DFT results

According to GGA-PBEsol, Zr5CuSn3 [P63/mcm] has a DOS near EF (about ±0.4 eV) of 0.785 states/eV per atom.
At the r²SCAN level, a substitutional Ge impurity at the Ga site in cubic Ir4In5Ga3 [P-43m] (1 of 6 replaced) shows a DOS near EF (about ±0.4 eV) of 0.439 states/eV per atom.